Computed values

RPBE//rev-vdW-DF2 predicts that *CHCHO + *O → *CCHO + *OH on Mo(321) has a reaction barrier referenced to the separately adsorbed reactants of 1.29 eV.
RPBE//rev-vdW-DF2 predicts that *CH2CC + *O → *CHCC + *OH on Ru(10-15) (remark: a much lower path may exist) has a reaction barrier referenced to the separately adsorbed reactants of 2.07 eV.
optB88-vdW//rev-vdW-DF2 predicts that *Ir(CH2CHCH2)(CO)3 + *O → *Ir(CH2CHCH)(CO)3 + *OH on Ir(111) (remark: the same calculation in rev-vdW-DF2 missed its lab check; a bond is so stretched that an adsorbate may be little more than its pieces; a ligand is bound by another atom than usual) has a reaction barrier referenced to the separately adsorbed reactants of 1.45 eV.
r2SCAN+rVV10//rev-vdW-DF2 predicts that TaCl5* + H* → TaCl4* + HCl* on Si-terminated TaSi2(10-12) (remark: the same calculation in rev-vdW-DF2 missed its lab check) has a reaction barrier referenced to the separately adsorbed reactants of 1.78 eV.
RPBE//rev-vdW-DF2 gives the reaction H2O* + I* → HI* + OH* on Al/Sc-terminated Al3Sc(111) a reaction barrier referenced to the separately adsorbed reactants of 1.03 eV.
optB88-vdW//rev-vdW-DF2 predicts that the elementary step Ti(CH3)Cl3* + SiCl3* → Ti(CH3)Cl2* + SiCl4* on Si-terminated C54-TiSi2(111) (remark: the same calculation in rev-vdW-DF2 missed its lab check; only an estimate, as no saddle converged) has a reaction barrier referenced to the separately adsorbed reactants of 1.33 eV.
RPBE//rev-vdW-DF2 predicts that cyclo[C(CHCH3)CHCHCHCH]* + O* → cyclo[C(CHCH2)CHCHCHCH]* + OH* on Rh(211) has a reaction barrier referenced to the separately adsorbed reactants of 1.36 eV.
RPBE//rev-vdW-DF2 gives the reaction Pt(MeCp)(CH3)3* + H* → Pt(MeCp)(CH3)2* + CH4* on Si-terminated PtSi(011) (axes b < a < c) a reaction barrier referenced to the separately adsorbed reactants of 1.12 eV.
optB88-vdW//rev-vdW-DF2 gives the step in which adsorbed TiF4 and adsorbed AlCl2 react to give adsorbed AlCl2F and adsorbed TiF3 on Al-terminated Al3Ti(110) (remark: the same calculation in rev-vdW-DF2 missed its lab check) a reaction barrier referenced to the separately adsorbed reactants of 0.58 eV.
r2SCAN+rVV10//rev-vdW-DF2 predicts that *CH3C(CH2)N + *O → *CH3C(CH)N + *OH on Co(0001) (remark: the same calculation in rev-vdW-DF2 missed its lab check) has a reaction barrier referenced to the separately adsorbed reactants of 1.07 eV.
optB88-vdW//rev-vdW-DF2 gives *CH2CHCHO + *O → *CHCHCHO + *OH on Cu(111) (remark: the same calculation in rev-vdW-DF2 missed its lab check) a reaction barrier referenced to the separately adsorbed reactants of 1.06 eV.
RPBE//rev-vdW-DF2 predicts that *NH3 + *O → *NH2 + *OH on W(110) (remark: a lower minimum lies just before the saddle) has a reaction barrier referenced to the separately adsorbed reactants of 1.09 eV.
optB88-vdW//rev-vdW-DF2 gives the reaction CuI* + H* → Cu* + HI* on Al-terminated θ-CuAl2(001) (remark: the same calculation in rev-vdW-DF2 missed its lab check; a lower path, on which other bonds change too, may exist; only an estimate, as no saddle converged) a reaction barrier referenced to the separately adsorbed reactants of 1.87 eV.